Simulation summary

| Crystal | System | Theory | Remark | Result |
|---|---|---|---|---|
| β-Si3N4(0001) with 6.0 NH2 and 6.0 NH per nm² | reaction N-Hf(NH2)(NEtMe)2* + NH3 → N-Hf(NH2)2(NEtMe)* + HNEtMe (co-reactant's ligand exchange; following N-H* + Hf(NEtMe)4 → N-Hf(NEtMe)3* + HNEtMe and then N-Hf(NEtMe)3* + NH3 → N-Hf(NH2)(NEtMe)2* + HNEtMe; the grafted Hf is bonded to one NH and one NH2 of the surface), 1.50 nm² cell | rev-vdW-DF2//r2SCAN+rVV10 | r2SCAN+rVV10 missed its lab check on barriers | E$_{a}$ from the adsorbed state 0.82 eV; TS energy vs. separated reactants 0.28 eV; activation energy of the reverse reaction starting from the adsorbed products 0.37 eV; effective energy barrier including the desorption step (largest climb from any state to any later state) 0.88 eV |
| amorphous SiO$_{2}$ film surface with an areal OH density of 4.1/nm² | reaction phenol → OPh* + H* (by O-H scission, opening one of the surface's Si-O bonds), supercell area of 1.45 nm² | r2SCAN+rVV10 | this method missed its lab check on barriers; a lower path may exist; one patch of a glass that a learned potential made; the adsorbed and transition states count from slightly different forms of the surface; the slab has a lower form | activation barrier relative to the adsorbed state 1.61 eV |
| Si(100)-(2×1), with one H on each dimer atom | etch step F2(g) → 2 F (together on a further Si), with the surface's Si-Si and Si-H parted (the first reaction of F2 near the Si-Si dimer bond of (*Si)2(*SiH)SiF), 1.18 nm² cell | rev-vdW-DF2//r2SCAN+rVV10 | r2SCAN+rVV10 missed its lab check on barriers; another bond may react more easily; the saddle may be that of another motion | E$_{a}$ from the adsorbed state 0.00 eV; E$_{TS}$ relative to the separated reactants -0.12 eV; overall energy barrier (largest energy rise from any state to any later state) 0.00 eV |
| Cu$_{2}$O(100) with a bridging OH density of 5.6 nm⁻², as a model of the native oxide on Cu | reaction O-H* + Mo(cht)(CO)3 → O-Mo(CO)3(cht·H)* (Mo(cht)(CO)3 = tricarbonyl(cycloheptatriene)molybdenum), supercell area of 1.43 nm² | r2SCAN+rVV10 | this method missed its lab check on barriers; a higher saddle may lie on the way | activation barrier relative to the adsorbed state 0.65 eV; apparent activation energy relative to the separated reactants -0.33 eV |
| clean Ge(001)-(2×1) | reaction BH3(g) → BH2* + H* (dissociative adsorption; BH2 goes to the Ge atom and H to the Ga atom) at the two atoms of one dimer (bare Ge and bare Ga), surface supercell of 2.56 nm² | rev-vdW-DF2//r2SCAN+rVV10 | r2SCAN+rVV10 missed its lab check on barriers | E$_{a}$ from the adsorbed state 0.68 eV; TS energy vs. separated reactants -0.60 eV; reverse activation energy 0.13 eV |
| otherwise clean Si(001)-2×1 | reaction SiH2* → SiH* + H* (decomposition of an adsorbed fragment; the group's H moves to a surface Si atom that is two bonds from its site) bridging the two atoms of one dimer (Ge and Ge), 2.36 nm² cell | rev-vdW-DF2//r2SCAN+rVV10 | r2SCAN+rVV10 missed its lab check on barriers; the path was followed in a higher electronic state | activation energy barrier (E$_{a}$) 0.89 eV; reverse activation energy 0.83 eV |
| α-Al$_{2}$O$_{3}$(0001), hydroxylated, 15.3 bridging OH groups/nm² | reaction O-H* + Ir(acac)3 → O-Ir(acac)2* + Hacac (first ligand exchange), surface supercell of 1.37 nm² | rev-vdW-DF2//r2SCAN+rVV10 | r2SCAN+rVV10 missed its lab check on barriers; a higher saddle may lie on the way; crowded by its periodic images | E$_{a}$ from the adsorbed state 1.26 eV; activation energy of the reverse reaction starting from the adsorbed products 0.02 eV |
| (111)-oriented germanium in which every top surface atom carries one H atom | etch step (*Ge)SiHF2 + HCl(g) → *GeH + SiHClF2(g) (HCl breaking the last Si-Ge back bond), in-plane cell area of 1.25 nm² | HSE06-D3(BJ)//r2SCAN+rVV10 with a ωB97M-V cluster correction | r2SCAN+rVV10 missed its lab check on barriers | E$_{a}$ (from the adsorbed state) 1.56 eV; E$_{TS}$ (relative to separated reactants) 1.35 eV; reverse barrier height measured from the adsorbed product state 2.26 eV |
| otherwise H-terminated 4H-SiC(000$\bar{1}$) with bilayer steps | reaction SiH2Cl* + H* → SiH2* + HCl(g) (elimination from an adsorbed fragment; the group's Cl leaves with the other site's H, and its Si atom bonds to that site) at an atom of a step's edge and the lower terrace's nearest (Si-SiH2Cl and C-H), surface supercell of 2.62 nm² | r2SCAN+rVV10 | not checked against measurements | activation energy barrier (E$_{a}$) 3.02 eV; activation energy of the reverse reaction starting from the adsorbed products 1.51 eV |
| NH/TiN(111) (1 ML, adsorbed at the next-layer N sites) | reaction N-H* + MoCl5 → N-MoCl4* + HCl, supercell area of 0.93 nm² | r2SCAN+rVV10 | this method missed its lab check on barriers; a lower path may exist; crowded by its periodic images; the adsorbed molecule is an ion | activation barrier relative to the adsorbed state 1.45 eV |
| amorphous HfO$_{2}$ film surface with an areal OH density of 6.7/nm² | reaction HCOOH → O2CH* + H* (by O-H scission), supercell area of 1.19 nm² | optB88-vdW//r2SCAN+rVV10 | r2SCAN+rVV10 missed its lab check on barriers; one patch of a glass that a learned potential made; the saddle may be that of another motion | activation barrier relative to the adsorbed state 0.38 eV; apparent activation energy relative to the separated reactants -0.79 eV |